| Crystal | Case | Method | Remark | Result |
|---|---|---|---|---|
| interstitial H in amorphous In2O3 (in cells of 150 atoms) | realization no. 2 of the 150-atom cell | r²SCAN | a learned potential made the glass; the activation energy is too high, to judge by measurements on In-Ga-Zn oxides | minimax barrier for long-range diffusion starting at the lowest-energy site, charge state +1 1.45 eV |
| hydroxylated α-Al₂O₃(0001) surface bearing 15.3 bridging OH per nm² | reaction O-H* + Zr(OMe)4 → O-Zr(OMe)3* + MeOH (first ligand exchange), 1.37 nm² surface cell | transition-state theory on HSE06-D3(BJ)//r²SCAN+rVV10 | r2SCAN+rVV10 missed its lab check on barriers; the products lie above the transition state | log10(k/s⁻¹) from the adsorbed state at 100 °C 9.7; log10(k/s⁻¹) from the adsorbed state at 200 °C 10.4; log10(k/s⁻¹) from the adsorbed state at 300 °C 10.9; log10(k/s⁻¹) from the adsorbed state at 400 °C 11.2 |